Within MS0, Hf2OsAl3 [P63/mmc] is found to have a mean density of states in a window of roughly ±0.4 eV centred on EF of 0.604 states/eV per atom. CaPbCu4O6 [P21/m] (2 + 2 superlattice) was studied in DFT-r2SCAN, where its volume equals 13 Å3/atom. PdNiCuTa [No. 11] (1/1 superlattice) was studied in DFT-r2SCAN, where its average distance from Ni to its 12 nearest neighbors equals 2.668 angstrom and its average distance from Cu to its 12 nearest neighbors equals 2.688 angstrom. NiCoW2 [No. 139] was studied in DFT-r2SCAN (remark: doubtful), where its formation energy per atom equals 0.1 eV/atom. Within r²SCAN+SOC, Cd2Zn2Ca2Ba [No. 166] (remark: doubtful: it includes the strain energy of another functional's geometry) is found to have a formation energy per atom of -0.2 eV/atom. A sheet of CaMgSbI (two layers, parallel, I over Sb) was studied in DFT (LDA), where its ionization energy equals 5.5 eV. PbSi5 [P21/m] was studied in DFT-r2SCAN, where its formation energy per atom equals 0.2 eV/atom. Within AM05, Ti3Si [No. 59] is found to have a formation energy per atom of -0.5 eV/atom. MoCrAs4 [No. 164] (2/2 superlattice) was studied in DFT (LDA), where its volume equals 17 Å3/atom. Within WC, BiSbNb2O8 [No. 8] (1/1 superlattice) (remark: doubtful) is found to have a hole effective mass mh* harmonically averaged over directions of 2.180 m_e. ZnCrHf2 [No. 123] was studied in r²SCAN+rVV10, where its formation energy per atom equals 0.0 eV/atom. Within DFT-PBEsol, Al10WMo [No. 149] (1/1 superlattice) is found to have a speed of sound (shear waves, polycrystal) of 4.505 km/s and a θD from the mean sound velocity of 597.8 K. Within DFT-PBEsol, ZnHg3SeSTe2 [No. 156] (1/1 superlattice) is found to have a bulk modulus K of 49 GPa. CdAg2AuSc4 [No. 166] was studied in DFT-r2SCAN, where its mean density of states in a window of roughly ±0.4 eV centred on EF equals 0.794 states/eV per atom. Within PET-OMAD-S (machine-learned potential), Ti6TeS [No. 12] (2/2 superlattice) is found to have a volume of 16 Å3/atom. Within PET-OMat-S (machine-learned potential), Sc4As2BiSb [No. 166] (1/1 superlattice) is found to have a bulk modulus K of 71 GPa.